{"compound": "CdKMgS3SeY", "space_group": "R3m", "method": "HISS", "computed Eg (HISS) [eV]": 3.25, "computed Eg^dir − Eg (HISS) [eV]": 0.06}
{"compound": "AgLiTe4Y2", "space_group": "P-4", "method": "r2SCAN+rVV10", "D_calc [g/cm³]": 5.62, "energy above the convex hull of competing phases [meV/atom]": 30, "cohesive energy [eV atom⁻¹]": 4.21}
{"compound": "O4Pb2Sn", "space_group": "P4_2/mbc", "method": "r2SCAN", "D_calc [g/cm³]": 8.06, "cohesive energy [eV atom⁻¹]": 4.43}
{"compound": "GaMoNO5Sr2", "space_group": "Cc", "system": "(221) slab", "method": "r2SCAN", "specific surface energy [J m-2]": 0.57}
{"compound": "Pd7Se6", "space_group": "Pm-3m", "method": "r2SCAN", "V/N [Å^3/atom]": 19.0}
{"compound": "Ga2Al4O9", "space_group": "P-3c1", "method": "HSE06", "net spin moment [μ_B/atom]": 0.00}
{"compound": "CoFeTi", "space_group": "Imma", "system": "(013) slab", "method": "r2SCAN", "specific surface energy [J m-2]": 2.51}
{"compound": "Al5Mo7N14", "space_group": "Cm", "system": "(001) slab", "method": "r2SCAN", "specific surface energy [J m-2]": 2.18}
{"compound": "Ag3TiCl6", "space_group": "P-31c", "method": "r2SCAN", "V/N [Å^3/atom]": 23.5}
{"compound": "CoN2Ta", "space_group": "R-3m", "method": "r2SCAN", "max. atomic moment [μ_B]": 1.88, "net magnetization [T]": 0.48, "Fermi-level spin polarization magnitude [%]": 62, "energy by which FM order is favored over the best competing order [meV per magnetic atom]": 21}
{"compound": "ScZr7Al6", "space_group": "P-6m2", "system": "(10-11) surface", "method": "r2SCAN", "specific surface energy [J m-2]": 1.87}
{"compound": "C3Ce2Ta2", "space_group": "C2/m", "method": "r2SCAN", "net spin moment [μ_B/atom]": 0.00}